Simulation summary

tetragonal PdPt2 (I4/mmm, No. 139) by LDA -> average DOS within approximately ±0.2 eV of the Fermi level 1.941 states/eV per atom, avg. Fermi velocity v_F 3.338 10⁵ m/s
LaPTe, (010)-cut slab, thickness ≈ 8 Å, indices referred to the ordered cell by HISS+SOC -> ionisation energy 4.60 eV